DFT results

[HSE06] ordered Mg₀.₂₅Cd₀.₅Hg₀.₂₅S in I4̄2m: onset of strong absorption (10 per μm) = 3.685 eV, reflectance at 589 nm = 17.22 %, refractive index at 589 nm = 2.418, extinction coefficient at 589 nm = 0.004, refractive index at 193 nm = 2.493, extinction coefficient at 193 nm = 1.105
[r²SCAN] magnesium boron nitride (Mg₃BN₃) in P4/mmm, (001) biaxial strain, ε = +2%: onset of strong absorption (10 per μm) = 3.771 eV, reflectance at 589 nm = 14.32 %, refractive index at 589 nm = 2.205, extinction coefficient at 589 nm = 0.148, refractive index at 193 nm = 2.314, extinction coefficient at 193 nm = 0.859